Calculated properties

1. Ti$_{2}$Ga/CdTe (001) metal-semiconductor junction: DFT (r2SCAN) interfacial energy σ 0.40 J/m2
2. ZrOs on 4H-SiC(0001): DFT (r2SCAN) interfacial energy σ 1.98 J/m2
3. Sc$_{3}$RuC$_{4}$/ZnO (0001) metal-semiconductor junction: DFT (r2SCAN) interfacial energy σ -4.42 J/m2
4. TiAl2 on InGaAs2(001): DFT (r2SCAN) interfacial energy σ 0.74 J/m2
5. Ti$_{3}$Cu$_{4}$/Si (001) metal-semiconductor junction: DFT (r2SCAN) interfacial energy σ -0.11 J/m2
6. BeCu/6H-SiC (0001) metal-semiconductor junction: DFT (r2SCAN) interfacial energy σ 2.05 J/m2
7. Zr3Si2 on Si(001): DFT (r2SCAN) interfacial energy σ 0.95 J/m2
8. MgAg on InP(110): DFT (r2SCAN) interfacial energy σ 0.24 J/m2
9. ZrSi on InP(001): DFT (r2SCAN) interfacial energy σ 0.26 J/m2
10. WGe$_{2}$/GaAs (001) metal-semiconductor junction: DFT (r2SCAN) interfacial energy σ 1.28 J/m2
11. TiRu on Si(111): DFT (r2SCAN) interfacial energy σ 0.79 J/m2
12. WSi$_{2}$/Si (111) metal-semiconductor junction, with segregated Zn: DFT (r2SCAN) interfacial energy σ 1.65 J/m2